HSE06 gives monoclinic vanadyl phosphate (VO(PO4)) (C2/c) a calculated smallest direct gap of 2.39 eV and a calculated electronic band gap E_g with SOC included of 2.36 eV. r2SCAN predicts that trigonal CaLaPt2As2 (P-3m1) has a product of resistivity and electron mean free path along the least favourable axis of 518 ×10⁻¹⁶ Ω m². r2SCAN gives monoclinic Ba2Mg3Ag2 (C2/m) a bulk modulus of 29 GPa. r2SCAN gives Ag2GaSe2S (Cc) a DOS-weighted average of E − E_F over occupied Se 4p states of -2.70 eV, a number of electrons in occupied 3p states per S atom of 4.8 and a DOS-weighted average of E − E_F over occupied S 3p states of -2.99 eV.